Computed values

When migration of the P interstitial in iridium oxide [#136] (rate-limiting transition state for 3D diffusion, P adjacent to 3 O) is calculated with r2SCAN, the d_min(P-O) is 1.55 Å, the distance from P to the nearest ideal O lattice site is 1.51 Å and the phosphorus hopping distance is 1.65 Å. We ran rev-vdW-DF2 on AlH3(N(CH3)3) adsorbed on Al-terminated Al3Ta(110) precovered with 5.7 I per nm² (A = 1.4 nm²) (remark: this method missed its lab check on clean surfaces; the layer rearranges into a higher form than its reference, and a lower one may exist; an adsorbed state may be short-lived; it binds differently on the clean surface) and found that its coverage-induced change in adsorption energy from the clean surface (positive if weaker) is -0.06 eV. When near-interface W_Ga in an a-HfO₂/a-InGa₃Zn₂O₈ stack (interface 2, depth 0.9 Å into a-InGa₃Zn₂O₈, 4 oxygen neighbors) is calculated with HSE06 (remark: one site in one model; one charge is only metastable; a charge may be bound only by the small cell; includes rebonding), the ε_vert(-1→0) − E_VBM(a-InGa₃Zn₂O₈) is 2.86 eV, the Franck-Condon relaxation energy in charge state 0 after the vertical transition from -1 is 1.34 eV and the configuration-coordinate difference ΔQ between the 0 and -1 charge states is 5.5 amu^½ Å. When a complex of interstitial H and Si-site Mg in β-silicon nitride (net spin moment: 1 μB for charge 0, 0 μB for charge -1, metastable defect configuration for charge -1) is calculated with DD-r2SCAN, the acceptor level (0/−) above E_v is 1.45 eV and the acceptor level (0/−) below E_c is 5.50 eV. When a complex of a Ga-site vacancy and As-site S in gallium arsenide (charge q = 0, electron spin 1, symmetry ≈ Cs) is calculated with PBEsol on HSE06 geometries (remark: the ground state is unsure), the sum of As atomic spin populations is 1.63 electrons, the sum of Ga atomic spin populations is 0.36 electrons and the sum of S atomic spin populations is 0.01 electrons. We ran r2SCAN on an In atom (bonded to 5 O; 2.78 Å from the defect) at interstitial H (charge -1; as a hydroxyl; nearest metals Zn at 2.3 Å, Zn at 2.4 Å, Zn at 2.5 Å, Zn at 2.5 Å and Zn at 2.5 Å) in amorphous In-Zn oxide (In:Zn = 1:3) (remark: such values missed their lab check, which had only other elements; a learned potential made the glass; it may ionize in a larger cell; metals trap two of the electrons, and in HSE06 such forms are almost never as stable as charge +1) and found that its ¹¹⁵In NMR quadrupolar coupling parameter C_Q is 352 MHz and its asymmetry parameter of the nuclear quadrupole interaction is 0.26. We ran RPBE on S in fcc Ir: grain-boundary diffusion, Σ9 (221)[11̄0] symmetric tilt (remark: the same calculation in r2SCAN missed its lab check) and found that its activation energy Q for diffusion parallel to [11̄0], incl. any defect formation is 0.88 eV, its activation energy Q for diffusion parallel to [114̄], incl. any defect formation is 2.47 eV, its activation energy difference relative to bulk diffusion, along the easiest direction is -1.75 eV and its activation energy in the easiest direction minus the bulk value, plus the segregation energy is -3.12 eV. When a C atom (in C2H5N; bonded to 2 H and N, and to Rh of the surface) of the adsorbed product of the step NMe2* → MeN=CH2* + H* (earlier: NMe2 is adsorbed alone) on Rh(111) (clean surface) (areal coverage of 1.01 per square nanometer) is calculated with r2SCAN+rVV10 (remark: the product may have lower forms), the bond distance R(C–H) is 1.10 Å, the bond distance R(C–N) is 1.44 Å, the C(adsorbate)-Rh(surface) bond distance is 2.06 Å and the height above the topmost non-hydrogen atom of the adsorbate-free surface is 2.0 Å. We ran HSE06 on interstitial Ti in diamond-cubic Ge [Fd-3m] (at the measured lattice, charge +2, spin 1, about C3v symmetry, nucleus: Ge with 4 Ge at 2.44 to 2.45 Å, 6.19 Å from the atom with the most spin, mean of 6 alike) (remark: the isotropic part lacks core polarization) and found that its isotropic ⁷³Ge hyperfine constant is -1.44 MHz and its b(⁷³Ge) (hyperfine tensor with A∥ = a + 2b) is -0.07 MHz. We ran HSE06-D3(BJ)//r2SCAN+rVV10 on the ligand transfer Cl* + HCOOH → HCOO* + HCl, which hands HCOO to the added Co atom (originally bonded to 4 Cl) on CoCl₂(101̄4) carrying one additional CoCl₂ formula unit (cell area 1.49 nm²) (remark: r2SCAN+rVV10 missed its lab check on barriers; a lower path may exist; the saddle may be that of another motion) and found that its forward activation barrier starting from the adsorbed reactant is 1.13 eV, its E_TS − E_separated reactants is -0.13 eV, its energy barrier of the back reaction from an intermediate is 0.47 eV and its overall energy barrier, desorption included (largest energy rise from any state to any later state) is 1.37 eV. When a complex of Al-site Zn and Al-site Y in alpha-alumina [#167] (charge +2, spin 3/2, about C1 symmetry, nucleus: Zn with 4 O at 1.88 to 2.05 Å, part of the defect, 2.49 Å from the atom with the most spin) is calculated with r2SCAN on HSE06 geometries (remark: the ground state is unsure), the zinc-67 nuclear quadrupole coupling constant (NQCC) is 32.5 MHz and the spin-up minus spin-down electron count in the atom's Voronoi cell is 0.048 electrons. When the gas-phase oxidative addition MoI4 + CH4 → MoH(CH3)I4 is calculated with ωB97X-D3(BJ), the entropy change from separated reactants to the transition state on the singlet potential energy surface at 298 K and 1 bar is -139.4 J/(mol K) and the zero-point energy correction to the activation enthalpy from separated reactants (singlet pathway) is -0.4 kJ mol⁻¹.